{"formula": "amorphous InZnO_x (In/Zn = 5/1)", "case": "In atom (bonded to 5 O and 1 H; to 6 O without the defect; 2.03 Å from the defect) at interstitial H (charge -1; as H on metal; nearest metals In at 1.9 Å, In at 2.0 Å, Zn at 2.7 Å, In at 2.9 Å and In at 3.5 Å)", "xc": "DFT-r2SCAN", "remark": "such values missed their lab check, which had only other elements; a learned potential made the glass; usually not the lowest form at this charge; includes a lasting rearrangement of the glass", "¹¹⁵In nuclear quadrupole coupling constant (C_Q) [MHz]": -99, "quadrupolar asymmetry parameter ηQ": 0.82}
{"formula": "amorphous In-Ga oxide (In:Ga = 2:1)", "case": "In atom (bonded to 7 O; 3.80 Å from the defect) at an O vacancy holding one H (charge -1; as H on metal; the missing O was bonded to 1 In and 2 Ga; nearest metals Ga at 1.7 Å, Ga at 1.9 Å, In at 1.9 Å, In at 3.2 Å and In at 3.3 Å)", "xc": "LAK on r2SCAN geometries", "remark": "such values missed their lab check, which had only other elements; a learned potential made the glass; it may ionize in a larger cell; metals trap two of the electrons, and in HSE06 such forms are almost never as stable as charge +1", "¹¹⁵In nuclear quadrupole coupling constant (C_Q) [MHz]": 153}
{"formula": "non-crystalline In2O3", "case": "In atom (bonded to 6 O; 3.21 Å from the defect) at an O vacancy holding two H (charge 0; as two H on metals; the missing O was bonded to 3 In; nearest metals In at 2.2 Å, In at 2.3 Å, In at 2.4 Å, In at 3.2 Å and In at 3.2 Å)", "xc": "DFT-r2SCAN", "remark": "such values missed their lab check, which had only other elements; a learned potential made the glass", "¹¹⁵In nuclear quadrupole coupling constant (C_Q) [MHz]": 117, "quadrupolar asymmetry parameter ηQ": 0.06}
{"formula": "amorphous In-Zn oxide (In:Zn = 2:1)", "case": "In atom (bonded to 5 O at 2.11 to 2.30 Å), defect-free, quenched sample 4", "xc": "DFT-r2SCAN", "remark": "such values missed their lab check, which had only other elements; a learned potential made the glass; the sign means little, as η is near 1", "¹¹⁵In nuclear quadrupole coupling constant (C_Q) [MHz]": 233, "quadrupolar asymmetry parameter ηQ": 0.96}